First-principles data

According to rSCAN, Hf2WAl2Ga [C2/m, #12] (remark: doubtful: it includes the strain energy of another functional's geometry) has a heat of formation of -0.40 eV/atom. According to PBEsol+DMFT, Ti3Sn [Pm-3n, #223] has a largest long-lived d-shell local moment in the paramagnetic state of 0.335 μ_B, a maximum equal-time d-shell moment of 1.698 μ_B and a quasiparticle mass renormalisation of 1.348. According to HSE06, Fe4Ti2SiGe [P4/mmm] (1 + 1 superlattice) has a mass density of 7.659 g cm⁻³, a mean distance to the closest neighbouring atom of 2.447 Å, a unit-cell parameter a of 4.006 Å, a c lattice constant of 5.672 Å, a mean separation ⟨d⟩ between germanium and its 8 closest neighbors of 2.468 Å and a mean separation ⟨d⟩ between silicon and its 8 closest neighbors of 2.440 Å. At the r²SCAN level, BaPbBr [R-3m] shows a heat of formation of -1.61 eV/atom.